Interstitial N in 4H-SiC [P63mc] (4H polytype, charge -1, C1 symmetry, local vibrational mode: the 2nd highest of 2) was studied in r²SCAN (remark: may lie within the host's longitudinal optical band), where its isotope shift of the harmonic wavenumber (¹⁵N in place of ¹⁴N at the defect's N) equals -7.6 cm-1 and its isotope shift of the harmonic wavenumber (¹³C in place of ¹²C at a C 1.44 Å from the defect's N) equals -12.7 cm-1. Within r²SCAN, In on Si's site next to interstitial H in diamond cubic Si [Fd-3m] (charge 0, C1 but nearly Cs symmetry, local vibrational mode: the highest of 2, mainly a stretch of Si-H) (remark: rough, as the stretch pulls hard on its neighbours) is found to have an isotope shift of the harmonic wavenumber (D in place of the defect's H) of -647.6 cm-1 and a harmonic H/D wavenumber ratio (D in place of the defect's H) of 1.400. Within r²SCAN, the N(O)-H(i) associate in A-type La2O3 (charge 0, at a 6-fold site of O, C3v symmetry, local vibrational mode: the 2nd highest of 2, a bend or wag of H across its bond to N, 2-fold degenerate) is found to have an isotope shift of the harmonic wavenumber (D in place of the defect's H) of -227.5 cm-1 and a harmonic H/D wavenumber ratio (D in place of the defect's H) of 1.393. Within r²SCAN, the N(P)-O(P) associate in InP (charge 0, Cs symmetry, local vibrational mode: the highest of 6) is found to have an isotope shift of the harmonic wavenumber (¹⁵N in place of ¹⁴N at the defect's N) of -14.3 cm-1. O on N's site next to interstitial H in wurtzite GaN [P63mc] (charge 0, Cs symmetry, local vibrational mode: the 4th highest of 4, in a phonon gap) was studied in r²SCAN (remark: its lab check passed, but had no case like this), where its isotope shift of the harmonic wavenumber (D in place of the defect's H) equals -6.8 cm-1, its harmonic H/D wavenumber ratio (D in place of the defect's H) equals 1.016 and its isotope shift of the harmonic wavenumber (¹⁸O in place of ¹⁶O at the defect's O) equals -17.9 cm-1. Within r²SCAN, the C(Si)-O(N) associate in beta-Si3N4 (charge -1, C1 symmetry, local vibrational mode: the highest of 2, mainly a stretch of N-C, in a phonon gap) (remark: its lab check passed, but had no case like this) is found to have an isotope shift of the harmonic wavenumber (¹³C in place of ¹²C at the defect's C) of -3.9 cm-1 and an isotope shift of the harmonic wavenumber (¹⁵N in place of ¹⁴N at an N 1.54 Å from the defect's C) of -10.1 cm-1. Within r²SCAN, the C(O)-Si(Zr) associate in monoclinic ZrO2 [P21/c] (charge +4, at a 3-fold site of O, C1 symmetry, local vibrational mode: the 3rd highest of 3) (remark: its lab check passed, but had no case like this) is found to have an isotope shift of the harmonic wavenumber (¹³C in place of ¹²C at the defect's C) of -5.4 cm-1 and an isotope shift of the harmonic wavenumber (³⁰Si in place of ²⁸Si at the defect's Si) of -5.4 cm-1. Within r²SCAN, the O(i)-O(i) associate in ZnGaInO4 [P2/m] (Ga and Zn ordered in rows, charge -2, C1 symmetry, local vibrational mode: the highest of 2, mainly a stretch of O-O) (remark: its lab check passed, but had no case like this; the structure may be metastable in r2SCAN; may depend on the cell's size and k-points) is found to have an isotope shift of the harmonic wavenumber (¹⁸O in place of ¹⁶O at both of the defect's O) of -25.1 cm-1 and an isotope shift of the harmonic wavenumber (¹⁸O in place of ¹⁶O at an O 1.50 Å from the defect's O) of -23.6 cm-1.